DFT results

SnCrSrPbO$_{6}$ [F$\bar{4}$3m] / r2SCAN meta-GGA / formation energy: -2.1 eV per atom